Computed values

cubic HfLiPbRh (space group F4̄3m) / r2SCAN / single-crystal elastic constant C44 78.18 GPa / Poisson's ratio νH in the Hill approximation 0.305 / polycrystalline longitudinal sound velocity 4.141 km/s / aggregate shear-wave velocity VS 2.193 km/s / Debye temperature from elastic constants 283.2 K
AgNaIn2Se4 (space group I-42m) / PET-OMat-S (machine-learned potential) / single-crystal elastic constant C44 13.28 GPa / Poisson's ratio νH in the Hill approximation 0.356 / polycrystalline longitudinal sound velocity 3.308 km/s / aggregate shear-wave velocity VS 1.565 km/s / Debye temperature from elastic constants 168.5 K